| crystal | case | method | remark | Ti 2p3/2 core-level shift with respect to the substrate line [eV] |
|---|---|---|---|---|
| hydroxylated anatase TiO2(001) at a terminal OH coverage of 4.7 nm⁻² | surface Ti atom (bonded to 5 O, and to N of the adsorbate; 1.5 Å below the adsorbate-free surface's top heavy atom) beside intact adsorbed imidazole, surface coverage 0.78 nm⁻² | HSE06 ΔSCF on r²SCAN+rVV10 geometries | the real surface's full reconstruction is left out; less sure for a transition metal in a compound | -0.07 |